Simulation summary

At the r2SCAN meta-GGA level, the (010) Sn3Ge2Si surface in Cm (d_slab = 4.3 Å, hydrogen termination) shows an ionisation energy of 5.07 eV.
According to optB88-vdW, K incorporated on the Ti sublattice in anti-rutile dititanium nitride (1 of 16 replaced) has an electronic density of states near the Fermi level (within about 0.4 eV) of 0.657 states/eV per atom.
According to DFT-LDA, V2CS2 in P-3m1 has an electronic density of states near the Fermi level (within about 0.2 eV) of 0.324 states/eV per atom.
At the r2SCAN meta-GGA level, Pb incorporated on the Nb sublattice (6-fold site) in Nb3Si2 in P4/mbm (1 of 18 replaced) shows a cell parameter a of 6.759 angstrom, a unit cell dimension c of 3.553 angstrom, a ⟨dNN⟩ (dopant site, 6-fold coordination) of 2.807 angstrom and a ΔV_atom/V_atom of 2.178 %.
At the HSE06 hybrid DFT level, the (101) surface of BaGd2PdO5 in P4/mbm (4.4 Å film) (remark: doubtful: it includes the strain energy of another functional's geometry) shows a surface energy of 1.13 J/m2.
According to HSE12+SOC, PtCaAs in Pmc21 has a calculated HOMO-LUMO gap of 0.152 eV.
According to r2SCAN meta-GGA, the (10-10) Nb2HfC3 surface in P-3m1 (11.0 Å thick) has a vacuum work function of 4.22 eV.
At the MACE-MPA-0 (machine-learned potential) level, Pt3Rh in I4/mmm shows a formation enthalpy of -0.02 eV atom⁻¹.
At the r²SCAN+SOC level, Bi substituting for Si (next to 2 Co and 2 Ni) in Co3NiSi8 in P4/mmm (1 in 32) shows an electronic density of states near the Fermi level (within about 0.4 eV) of 0.253 states/eV per atom.
At the HSE06 hybrid DFT level, Nb8Ni3Pt in C2/m shows an electronic density of states near the Fermi level (within about 0.4 eV) of 0.626 states/eV per atom and a ΔE_mix vs. Fmmm Nb2Pt and Fmmm Nb2Ni of -3.465 meV/atom.
At the GAM level, In incorporated on the Al sublattice (next to 4 Al, 2 Nb and 6 Ti) in Al3NbTi2 in Cmmm (1 of 18 replaced) shows a substitution energy E_sub of 0.90 eV.
According to r2SCAN meta-GGA, GaPd2Pt2Fe4Si2Ge in I4mm has a volume of 13.6 Å3/atom.
At the PET-OMAD-S (machine-learned potential) level, BiSc2Se in R3m shows a C44 of 53.90 GPa, an isotropic Poisson ratio (VRH) of 0.313, a polycrystalline P-wave velocity of 4.085 km/s, a polycrystalline shear wave velocity of 2.131 km/s and a Debye temperature ΘD from the average sound velocity of 250.8 K.
According to r2SCAN meta-GGA, the (100) MgCaSb surface in I4/mmm (8.8 Å thick) has an electronic density of states near the Fermi level (within about 0.2 eV) of 0.344 states/eV per atom.
At the r²SCAN+rVV10 level, the (110) half-Heusler NiZrGe surface (4.1 Å thick) shows a surface energy of 2.31 J/m2.
At the HISS+SOC level, the (010) ordered Cd0.2Zn0.8S0.6Te0.4 surface in Imm2 (8.1 Å thick) shows a calculated bandgap of 2.12 eV.
According to MACE-MPA-0 (machine-learned potential), neutral Sb on the As site (site 1 of 2) in Ga6P3As2Sb in Pm (24-atom supercell, referenced to the pure elements) has a formation energy of 0.53 eV.
According to DFT (PBEsol), ZnAg4Au5 in P4/mmm has a volume of 16.5 Å3/atom.
At the mBEEF level, the neutral S vacancy (site 2 of 2) in AuSbS2 in P-1 (32-atom supercell, referenced to the pure elements) (remark: doubtful: it includes the strain energy of another functional's geometry) shows a formation energy of 1.37 eV.
According to r2SCAN meta-GGA, SnAuSb2 in I-42d has a calculated bandgap of 0.00 eV.
According to BLYP, the (010) InPdPt surface in C2/m (4.1 Å thick) has a vacuum work function of 4.15 eV.
According to r2SCAN meta-GGA, the neutral Ni vacancy in NiIrGe2Si2 in R-3m (24-atom host supercell) has an average outward relaxation of the first-neighbor shell around the defect of 0.011 angstrom and a maximum host-atom displacement Δr_max of 0.512 angstrom.
At the DD-PBE0 level, RbLiCd3O4 in Cm shows a calculated largest gap near EF of 2.604 eV and a calculated HOMO-LUMO gap of 2.604 eV.
According to r2SCAN meta-GGA, the (11-20) InYSe2 surface in R3m (6.1 Å thick) has a surface energy of 0.58 J/m2.